Calculated properties

r2SCAN run on AgF6IrLi [C2/c] finished: mean Bader basin volume (Li) = 3.0 Å³, mean Bader basin volume (Ag) = 19.5 Å³, mean Bader basin volume (Ir) = 12.5 Å³, mean Bader basin volume (F) = 14.4 Å³
r2SCAN run on Fe2IrTi [P4/mmm] finished: mean Bader basin volume (Ti) = 9.0 Å³, mean Bader basin volume (Fe) = 12.2 Å³, mean Bader basin volume (Ir) = 20.4 Å³